Calculated properties

We ran r2SCAN molecular dynamics on one impact of a neutral 75 eV Ar atom on fluorinated monoclinic HfO₂(1̄11) with 18.3 × 10¹⁴ F atoms/cm² (incident along the surface normal, on a trajectory passing 1.14 Å from the F atom 1.0 Å above the top and 1.30 Å from the Hf atom 0.5 Å below the top, substrate at 0 K) (remark: one trajectory, not a mean) and found that its max. Ar depth relative to the highest host atom (positive below, negative above) is 2.17 angstrom, its projectile–F distance of closest approach is 1.50 angstrom, its projectile–Hf distance of closest approach is 1.73 angstrom, its projectile–O distance of closest approach is 1.38 angstrom, its largest kinetic energy acquired by a recoiling O atom of the target is 17.85 eV and its largest kinetic energy acquired by a recoiling Hf atom of the target is 6.15 eV.
When one impact of a neutral 25 eV Ar atom on Si(111) fully capped with H on top Si sites, 5.2 nm⁻² of which have been exchanged for F (normal incidence, aimed 0.1 Å from the highest Si atom, on a line passing 0.10 Å from an H 1.5 Å above the top and 0.10 Å from an Si at the top, slab at 0 K) is calculated with r2SCAN molecular dynamics (remark: one trajectory, not a mean), the max. Ar depth relative to the highest host atom (positive below, negative above) is 0.00 angstrom, the projectile–F distance of closest approach is 2.85 angstrom, the projectile–H distance of closest approach is 1.26 angstrom, the projectile–Si distance of closest approach is 1.94 angstrom, the largest kinetic energy acquired by a recoiling Si atom of the target is 6.86 eV and the largest kinetic energy acquired by a recoiling F atom of the target is 0.27 eV.
We ran r2SCAN molecular dynamics on one impact of a neutral 25 eV Ar atom on hydroxylated alpha-Al₂O₃(0001) (15.3 bridging OH/nm²) (normal incidence, impact parameter 1.44 Å to H (0.8 Å above the top) and 0.95 Å to O (at the top), slab at 0 K) (remark: one trajectory, not a mean) and found that its max. Ar depth relative to the highest host atom (positive below, negative above) is 0.80 angstrom, its projectile–Al distance of closest approach is 2.36 angstrom, its projectile–H distance of closest approach is 1.53 angstrom and its projectile–O distance of closest approach is 1.76 angstrom.
When one impact of a neutral 15 eV Ar atom on reconstructed amorphous SiO₂ with F (incident along the normal, aimed at a point 0.1 Å from the highest atom, which is F, on a line that passes 0.10 Å from F 0.8 Å above the top and 1.02 Å from Si 0.4 Å below the top, slab at 0 K) is calculated with r2SCAN molecular dynamics (remark: one trajectory, not a mean; a learned potential made the glass), the max. Ar depth relative to the highest host atom (positive below, negative above) is 2.87 angstrom, the projectile–F distance of closest approach is 1.68 angstrom, the projectile–O distance of closest approach is 2.76 angstrom and the projectile–Si distance of closest approach is 2.85 angstrom.
When one impact of a neutral 50 eV Ar atom on O/Mo(110) (2×1), θ = 0.5 ML, threefold-hollow adsorption (incident along the normal, on a line that passes 0.97 Å from Mo 0.1 Å below the top and 1.70 Å from Mo at the top, slab at 0 K) is calculated with RPBE molecular dynamics (remark: not checked against measurements; one trajectory, not a mean), the max. Ar depth relative to the highest host atom (positive below, negative above) is -0.35 angstrom and the maximum kinetic energy of any recoiling slab atom is 14.42 eV.
We ran r2SCAN molecular dynamics on one impact of a neutral 25 eV Ar atom on β-phase Si₃N₄(0001) with NH₂ at 6.0 and NH at 6.0 per nm², following replacement of 6.0 NH₂ per nm² with F (incident along the surface normal, on a trajectory passing 0.14 Å from the H atom 0.7 Å above the top and 0.53 Å from the N atom 0.2 Å below the top, substrate at 0 K) (remark: one trajectory, not a mean) and found that its max. Ar depth relative to the highest host atom (positive below, negative above) is -0.14 angstrom, its projectile–F distance of closest approach is 2.44 angstrom, its projectile–H distance of closest approach is 1.39 angstrom, its projectile–N distance of closest approach is 1.86 angstrom and its projectile–Si distance of closest approach is 2.43 angstrom.